According to r²SCAN, rhombohedral MnPd₄Cu₂Te (R3̄m, #166) has a formation energy from the elements of -0.25 eV atom⁻¹. At the r²SCAN level, tetragonal MnNi₅Ge (P4/mmm, #123) shows a formation energy from the elements of -0.12 eV atom⁻¹. At the r2SCAN+rVV10 level, monoclinic C₇H₅BiMoO₂ (C2/c, #15) shows a formation energy from the elements of -0.19 eV atom⁻¹. According to r²SCAN, monoclinic Ba₂UBe₂P₄ (C2/m, #12) has a formation energy from the elements of -1.03 eV atom⁻¹.